First-principles data

r²SCAN run on FeZn2Al (space group I-4m2) finished: formation energy per atom = -0.07 eV atom⁻¹
r2SCAN+U run on PuVO5 (plutonium vanadium oxide) (space group C2/c, #15) finished: formation energy per atom = -2.62 eV atom⁻¹
r2SCAN+rVV10 run on Ca3Pa2PuAs6 (space group C2/m) finished: formation energy per atom = -1.40 eV atom⁻¹
r2SCAN+rVV10 run on C6H6NNaO3S (space group P21/c, #14) finished: formation energy per atom = -0.52 eV atom⁻¹